DFT results

[DD-PBE0] C6H10INPbS2 (P-1): calculated band gap = 4.60 eV
[r²SCAN] tetragonal Co2NiIn3 (I4/mmm), I4/mmm ordered phase, 56% dissimilar pairs (remark: doubtful: it includes the strain energy of another functional's geometry): energy of formation = 0.06 eV per atom
[HSE03] tetragonal Pd5Au (P4/mmm) (remark: without LO-TO splitting): top optical phonon = 210 cm⁻¹
[G0W0+BSE] Sn2HfPbO6 (P4mm): refractive index at 589 nm with excitons = 2.515
[r²SCAN+D3(BJ)] monoclinic ordered GaSe0.5S0.5 (Cm): bulk modulus = 27 GPa
[r²SCAN] monoclinic CoPt4Ni3Si4 (Pm), (001) biaxial strain, ε = -3%: longest distance from Ni to its first shell of neighbours = 2.854 Å, strain normal to the (001) plane = 3.741 %
[PBEsol] IrNiCu3Al5 (Cm): calculated band gap = 0.00 eV
[HSE06] TaSn2 (P6222): density of states within about 0.2 eV of the Fermi level = 0.408 states/eV per atom, energy relative to the Fddd structure = 120.1 meV/atom
[r²SCAN] alpha2-trititanium aluminide, (11-20) biaxial strain, ε = -1%: lattice constant a = 5.715 Å, lattice constant c = 4.585 Å, density = 4.329 g/cm³, mean distance to the nearest neighbour = 2.801 Å, shortest distance from Ti to its first shell of neighbours = 2.800 Å, longest distance from Ti to its first shell of neighbours = 2.986 Å [experiment: unstrained Ti3Al (D019, P63/mmc): a = 5.729, c = 4.574 Å; unstrained Ti3Al (P63/mmc): density 4.2 g/cm³]
[PBEsol] tetragonal Co4Ni3Ga (I4/mmm), at the lattice parameters of Pt4Ni3Ga: mean distance to the nearest neighbour = 2.586 Å, mean distance from the Co site to its 12 nearest neighbours = 2.655 Å
[r²SCAN] triclinic ordered CdSe0.5S0.25Te0.25 (P1), P1 ordered phase, 80% dissimilar pairs: volume = 29.5 Å³ per atom
[PBEsol] tetragonal K4WO5 (I4): bulk modulus = 28 GPa